DFT results

DFT (r2SCAN) predicts that anatase TiO$_{2}$ (I41/amd) doped with Ge on 1.56% of the Ti sites (4.6×10²⁰ cm⁻³) (neutral dopants on a regular lattice, r2SCAN cell of the dopant-free crystal, SOC off) (remark: not checked against measurements) has an electron–dopant coupling strength (RMS matrix element × cell volume, Δk = 0.66 Å⁻¹, 0.12 eV from the CB edge) of 46 eV Å³.

LAK on r2SCAN geometries predicts that ZnO:V (P6₃mc) with [V] = 5.9×10²⁰ cm⁻³ (1.39% of Zn sites) (neutral dopants on a regular lattice, r2SCAN cell of the dopant-free crystal, SOC off) (remark: not checked against measurements) has an electron–dopant coupling strength (RMS matrix element × cell volume, Δk = 0.40 Å⁻¹, 0.54 eV from the CB edge) of 16 eV Å³.

HSE06 on r2SCAN geometries predicts that MgZnO$_{2}$ (Pmc21) with 6.25% of the Mg sites occupied by Ce (1.3×10²¹ cm⁻³) (neutral dopants arranged periodically in an ordered alloy, fixed undoped r2SCAN cell, without spin-orbit interaction) (remark: not checked against measurements) has an electron–dopant coupling strength (RMS matrix element × cell volume, Δk = 0.74 Å⁻¹, 1.26 eV from the CB edge) of 38 eV Å³.

LAK on r2SCAN geometries predicts that Sb-site-doped GaSb (F-43m) with 5.5×10²⁰ Se atoms per cm³ (3.12% of that sublattice) (periodic doping, neutral charge state, lattice vectors held at pristine r2SCAN+rVV10 values, SOC off) (remark: not checked against measurements) has an electron–dopant coupling strength (RMS matrix element × cell volume, Δk = 0.89 Å⁻¹, 0.14 eV from the CB edge) of 180 eV Å³.

HSE06 on r2SCAN geometries predicts that GaN (P63mc) with Ti on 6.25% of the Ga sites (2.7×10²¹ cm⁻³) (periodic array of neutral dopants, at the undoped r2SCAN lattice, site symmetry m, no spin-orbit coupling) (remark: not checked against measurements; another form is close in energy, and other methods may prefer it) has an electron–dopant coupling strength (RMS matrix element × cell volume, Δk = 0.61 Å⁻¹, 1.21 eV from the CB edge) of 29 eV Å³.